[r2SCAN+U shifted to the HSE06 gap] LaCr2AmO6 [Pmc21]: long-wavelength refractive index = 2.17, ε∞ = 4.70, index of refraction at 589 nm = 2.22, birefringence in the long-wavelength limit = 0.024, Δn(589 nm) = 0.039, νd = 24
[r2SCAN+U] TlFe(SeO4)2 [R-3]: formation enthalpy = -1.04 eV/atom
[r²SCAN] Ca2PtZn2 [C2/c]: ⟨q_Bader⟩(Ca) = 1.36 e, ⟨q_Bader⟩(Pt) = -1.89 e, ⟨q_Bader⟩(Zn) = -0.41 e
[r²SCAN] V2CrSi [Ama2]: interband ε2 averaged over 800–2500 nm = 55
[r²SCAN] MnRu2Ir5 [I4/mmm]: magnetization = 0.26 T, spin polarisation at the Fermi level = 9 %
[r²SCAN] BiCuHfS4 [Imma]: 44 component of the elastic stiffness tensor in Voigt notation = 37.7 GPa, 55 component of the elastic stiffness tensor in Voigt notation = 40.3 GPa, 66 component of the elastic stiffness tensor in Voigt notation = 25.4 GPa
[r2SCAN+U] CuCd2NpO6 [C2/m]: ⟨q_Bader⟩(Cu) = 1.23 e, ⟨q_Bader⟩(Cd) = 1.34 e, ⟨q_Bader⟩(Np) = 2.78 e, ⟨q_Bader⟩(O) = -1.12 e
[r2SCAN+rVV10] K2TiI4Cl2 [C2/m]: me* = 2.00 m₀